DFT results

Calculations on the Ga–La complex (Ga_Hf–La_Hf) in hafnium zirconate (HfZrO₄) in Pc, #7 (polar orthorhombic phase, Hf and Zr in alternate (001) planes, charge -1, spin 1/2, about C1 symmetry, nucleus: Zr with 7 O at 2.05 to 2.24 Å, 2.24 Å from the atom with the most spin) with r2SCAN on HSE06 geometries (remark: this charge is never the stable one; the isotropic part lacks core polarization; in a test radical the isotropic part was over 25% off the all-electron value) yield an axial ⁹¹Zr hyperfine coupling b (A∥ = a + 2b) of 0.49 MHz.